Simulation summary

Task: estimate the LAK on r2SCAN geometries result for an In atom (neighbours O at 2.11, 2.18, 2.19, 2.19, 2.28 and 2.52 Å; nearest metal Zn at 3.03 Å; 4.16 Å from the defect) at interstitial H (charge 0; as H on metal; nearest metals Zn at 1.7 Å, In at 2.2 Å, Zn at 2.6 Å, Ga at 3.0 Å and Ga at 3.2 Å) in amorphous InGaZnO_x (In/Ga/Zn molar ratio 5/1/3) (remark: a learned potential made the glass; the structure isn't a minimum in HSE06; this form is never the stable one in HSE06).
Answer: net s spin on the atom (in its PAW sphere) -0.001 electrons, net p spin on the atom (in its PAW sphere) 0.001 electrons and net d spin on the atom (in its PAW sphere) 0.000 electrons

Task: estimate the LAK on r2SCAN geometries result for a Ga atom (neighbours O at 1.82, 1.87, 1.89 and 1.90 Å; nearest metal Zn at 2.88 Å; 5.29 Å from the defect) at an O vacancy holding one H (charge 0; as H on metal; the missing O was bonded to 2 Ga and 2 Zn; nearest metals Ga at 1.7 Å, Zn at 2.5 Å, Ga at 2.9 Å, In at 3.3 Å and Zn at 3.5 Å) in amorphous InGaZnO4 of low density (5.24 g/cm³) (remark: a learned potential made the glass; this form is never the stable one in HSE06).
Answer: net s spin on the atom (in its PAW sphere) 0.002 electrons, net p spin on the atom (in its PAW sphere) 0.002 electrons and net d spin on the atom (in its PAW sphere) 0.002 electrons

Q: What does HSE06 on r2SCAN geometries give for a Zn atom (neighbours O at 1.93, 2.07, 2.10 and 2.20 Å; nearest metal Ga at 2.86 Å; 1.91 Å from the defect) at an O vacancy (charge +1; the missing O was bonded to 2 Ga and 1 Zn; nearest metals Ga at 1.7 Å, Zn at 1.9 Å, Zn at 2.5 Å, Ga at 3.2 Å and Zn at 3.6 Å) in gallium zinc oxide (amorphous, 1 Ga per 2 Zn) (remark: a learned potential made the glass; this form is never the stable one in HSE06)?
A: The net s spin on the atom (in its PAW sphere) is 0.024 electrons, the net p spin on the atom (in its PAW sphere) is 0.032 electrons and the net d spin on the atom (in its PAW sphere) is 0.015 electrons.

Q: What does HSE06 on r2SCAN geometries give for a Ga atom (neighbours O at 1.88, 1.92, 1.92, 1.99 and 2.00 Å; nearest metal Ga at 2.72 Å; 3.74 Å from the defect) at an O vacancy (charge +1; the missing O was bonded to 2 Ga and 1 Zn; nearest metals Ga at 1.9 Å, Ga at 2.0 Å, Zn at 2.5 Å, Ga at 3.0 Å and Ga at 3.2 Å) in gallium zinc oxide (amorphous, 5 Ga per 1 Zn) (remark: a learned potential made the glass; this form is never the stable one in HSE06)?
A: The net s spin on the atom (in its PAW sphere) is 0.002 electrons, the net p spin on the atom (in its PAW sphere) is 0.001 electrons and the net d spin on the atom (in its PAW sphere) is 0.000 electrons.

Q: What does r²SCAN give for an In atom (neighbours O at 2.07, 2.11, 2.16, 2.16 and 2.25 Å; nearest metal Zn at 2.91 Å; 5.29 Å from the defect) at an O vacancy (charge +1; the missing O was bonded to 2 In and 3 Zn; nearest metals Zn at 1.9 Å, In at 2.2 Å, Zn at 2.4 Å, Zn at 2.6 Å and In at 2.6 Å) in indium zinc oxide (amorphous, 1 In per 1 Zn) (remark: a learned potential made the glass; it may ionize in a larger cell; this form is never the stable one in HSE06)?
A: The net s spin on the atom (in its PAW sphere) is 0.003 electrons, the net p spin on the atom (in its PAW sphere) is 0.002 electrons and the net d spin on the atom (in its PAW sphere) is 0.001 electrons.

Q: What does HSE06 on r2SCAN geometries give for a Ga atom (neighbours O at 1.83, 1.89 and 1.95 Å; nearest metal Ga at 2.91 Å; 1.92 Å from the defect) with the most spin in its sphere at an O vacancy holding one H (charge 0; as H on metal; the missing O was bonded to 2 Ga; nearest metals Ga at 1.6 Å, Ga at 1.9 Å, Ga at 2.6 Å, In at 3.2 Å and Ga at 3.5 Å) in indium gallium oxide (amorphous, 1 In per 2 Ga) (remark: a learned potential made the glass; it may ionize in a larger cell; this form is never the stable one in HSE06)?
A: The net s spin on the atom (in its PAW sphere) is 0.195 electrons, the net p spin on the atom (in its PAW sphere) is 0.138 electrons and the net d spin on the atom (in its PAW sphere) is 0.004 electrons.

Q: What does HSE06 on r2SCAN geometries give for an In atom (neighbours O at 2.08, 2.14, 2.14, 2.18 and 2.24 Å; nearest metal Zn at 2.93 Å; 7.38 Å from the defect) at an O vacancy (charge +1; the missing O was bonded to 1 In and 3 Zn; nearest metals In at 2.2 Å, Zn at 2.4 Å, Zn at 2.5 Å, Zn at 2.6 Å and Zn at 3.3 Å) in indium zinc oxide (amorphous, 1 In per 2 Zn) (remark: a learned potential made the glass; the structure isn't a minimum in HSE06; it may ionize in a larger cell; this form is never the stable one in HSE06)?
A: The net s spin on the atom (in its PAW sphere) is 0.000 electrons, the net p spin on the atom (in its PAW sphere) is 0.000 electrons and the net d spin on the atom (in its PAW sphere) is 0.000 electrons.

Task: estimate the r²SCAN result for an O atom (neighbours Ga at 1.85 Å (which has 3 O), Ga at 1.87 Å (5 O), Ga at 1.95 Å (5 O); 3.43 Å from the defect) at an O vacancy holding one H (charge 0; as H on metal; the missing O was bonded to 3 Ga; nearest metals Ga at 1.8 Å, Ga at 2.2 Å, Ga at 2.2 Å, Ga at 3.0 Å and Ga at 3.2 Å) in Ga2O3 in the amorphous phase (remark: a learned potential made the glass; this form is never the stable one in HSE06).
Answer: net s spin on the atom (in its PAW sphere) 0.005 electrons and net p spin on the atom (in its PAW sphere) 0.035 electrons

Task: estimate the LAK on r2SCAN geometries result for an O atom (neighbours Ga at 1.83 Å (which has 4 O), Ga at 1.94 Å (4 O), Zn at 2.05 Å (4 O); 2.64 Å from the defect) at an O vacancy (charge +1; the missing O was bonded to 2 Ga and 1 Zn; nearest metals Ga at 1.6 Å, Ga at 1.8 Å, Zn at 2.5 Å, Ga at 3.0 Å and Zn at 3.3 Å) in amorphous Ga-Zn oxide (Ga:Zn = 1:1) (remark: a learned potential made the glass; this form is never the stable one in HSE06).
Answer: net s spin on the atom (in its PAW sphere) 0.010 electrons and net p spin on the atom (in its PAW sphere) 0.115 electrons

Q: What does LAK on r2SCAN geometries give for a Zn atom (neighbours O at 1.88, 1.91 and 1.93 Å; nearest metal Zn at 2.87 Å; 2.27 Å from the defect) at an O vacancy (charge +1; the missing O was bonded to 4 Zn; nearest metals Zn at 1.9 Å, Zn at 2.1 Å, Zn at 2.3 Å, Zn at 3.1 Å and In at 3.5 Å) in amorphous InGaZnO_x (In/Ga/Zn molar ratio 1/1/4) (remark: a learned potential made the glass; this form is never the stable one in HSE06)?
A: The net s spin on the atom (in its PAW sphere) is 0.000 electrons, the net p spin on the atom (in its PAW sphere) is 0.007 electrons and the net d spin on the atom (in its PAW sphere) is 0.015 electrons.

Q: What does LAK on r2SCAN geometries give for an In atom (neighbours O at 2.11, 2.13, 2.17, 2.17, 2.23 and 2.36 Å; nearest metal Zn at 2.92 Å; 5.3 Å from the defect) at an O vacancy (charge +1; the missing O was bonded to 2 In and 1 Ga; nearest metals Ga at 1.9 Å, In at 2.2 Å, In at 2.3 Å, Zn at 2.9 Å and In at 3.7 Å) in amorphous In-Ga-Zn oxide (In:Ga:Zn = 1:2:1) (remark: a learned potential made the glass; this form is never the stable one in HSE06)?
A: The net s spin on the atom (in its PAW sphere) is 0.002 electrons, the net p spin on the atom (in its PAW sphere) is 0.002 electrons and the net d spin on the atom (in its PAW sphere) is 0.001 electrons.

Task: estimate the LAK on r2SCAN geometries result for an In atom (neighbours O at 2.13, 2.13, 2.16, 2.22, 2.23 and 2.28 Å; nearest metal Zn at 3.03 Å; 5.09 Å from the defect) at an O vacancy (charge +1; the missing O was bonded to 4 In; nearest metals In at 1.9 Å, In at 2.1 Å, In at 2.3 Å, In at 2.8 Å and Zn at 3.8 Å) in amorphous InGaZnO_x (In/Ga/Zn molar ratio 3/1/1) (remark: a learned potential made the glass; the structure isn't a minimum in HSE06; this form is never the stable one in HSE06).
Answer: net s spin on the atom (in its PAW sphere) 0.002 electrons, net p spin on the atom (in its PAW sphere) 0.002 electrons and net d spin on the atom (in its PAW sphere) 0.001 electrons

Q: What does LAK on r2SCAN geometries give for a Ga atom (neighbours O at 1.85, 1.86 and 1.87 Å; nearest metal Zn at 3.05 Å; 1.67 Å from the defect) with the most spin in its sphere at an O vacancy (charge +1; the missing O was bonded to 1 Ga and 2 Zn; nearest metals Ga at 1.7 Å, Zn at 1.9 Å, Zn at 2.0 Å, Ga at 3.1 Å and Zn at 3.2 Å) in gallium zinc oxide (amorphous, 1 Ga per 5 Zn) (remark: a learned potential made the glass; this form is never the stable one in HSE06)?
A: The net s spin on the atom (in its PAW sphere) is 0.073 electrons, the net p spin on the atom (in its PAW sphere) is 0.091 electrons and the net d spin on the atom (in its PAW sphere) is 0.006 electrons.

Q: What does LAK on r2SCAN geometries give for an O atom (neighbours Ga at 1.89 Å (which has 4 O), Ga at 1.90 Å (3 O), Ga at 2.05 Å (6 O), Ga at 2.34 Å (5 O); 3.51 Å from the defect) at an O vacancy holding one H (charge 0; as H on metal; the missing O was bonded to 3 Ga; nearest metals Ga at 1.6 Å, Ga at 2.1 Å, Ga at 2.1 Å, Zn at 3.4 Å and Ga at 3.5 Å) in gallium zinc oxide (amorphous, 2 Ga per 1 Zn) (remark: a learned potential made the glass; this form is never the stable one in HSE06)?
A: The net s spin on the atom (in its PAW sphere) is 0.004 electrons and the net p spin on the atom (in its PAW sphere) is 0.043 electrons.

Q: What does LAK on r2SCAN geometries give for an O atom (neighbours Ga at 1.85 Å (which has 4 O), Zn at 1.94 Å (4 O), In at 2.31 Å (7 O), In at 2.48 Å (6 O); 2.56 Å from the defect) at interstitial H (charge 0; as H on metal; nearest metals Zn at 1.7 Å, Zn at 2.8 Å, Ga at 2.9 Å, In at 3.2 Å and In at 3.3 Å) in amorphous In-Ga-Zn oxide (In:Ga:Zn = 2:1:2) (remark: a learned potential made the glass; the structure isn't a minimum in HSE06; this form is never the stable one in HSE06)?
A: The net s spin on the atom (in its PAW sphere) is 0.004 electrons and the net p spin on the atom (in its PAW sphere) is 0.095 electrons.

Q: What does r²SCAN give for a Zn atom (neighbours O at 1.89, 1.93, 1.95 and 1.95 Å; nearest metal Zn at 2.73 Å; 4.03 Å from the defect) at interstitial H (charge 0; as H on metal; nearest metals Zn at 1.7 Å, Zn at 2.0 Å, Zn at 2.2 Å, Zn at 2.7 Å and Zn at 2.8 Å) in indium zinc oxide (amorphous, 1 In per 3 Zn) (remark: a learned potential made the glass; the structure isn't a minimum in HSE06; this form is never the stable one in HSE06)?
A: The net s spin on the atom (in its PAW sphere) is 0.001 electrons, the net p spin on the atom (in its PAW sphere) is 0.004 electrons and the net d spin on the atom (in its PAW sphere) is 0.007 electrons.